DFT results

1. InNpI6 (C2, #5): r²SCAN+rVV10 largest spin moment within a sphere 3.83 μB